TiAg3 (I4/mmm, No. 139) | DFT (PBEsol) | DOS near E_F (about ±0.4 eV) 0.820 states/eV per atom | spin polarization around the Fermi energy 9.55 % | frequency of the highest optical mode at Γ in the computed cell 214.6 cm⁻¹ | largest atomic spin magnetic moment 0.361 Bohr magnetons